## 211 MAX phase V₂AlC, Mn dopant on a vanadium site (Mn_V), on 1 of 16 sublattice sites
r2SCAN results
substitution energy: 1.5 eV

## (010) monoclinic K₂HSBr surface in P2₁/m, No. 11, 14.4 Å slab
HSE06 results
calculated E_g^dir: 4.098 eV

## triclinic Mg₉LaRh₃ in P1̄, No. 2, neutral Mg vacancy (V_Mg) (next to 1 La, 6 Mg and 3 Rh), 26-atom host supercell
r2SCAN results
average nearest-neighbor outward relaxation at the defect site: -0.084 Å
maximum host-atom displacement Δr_max: 1.567 Å

## monoclinic Ti₅PtZn₂ in C2/m, No. 12
HSE06 results
remark: doubtful: it relaxed to a cell whose proportions differ from the given one's by over 8%
density of electronic states g(E) within roughly 0.4 eV on either side of the Fermi level: 0.704 states/eV per atom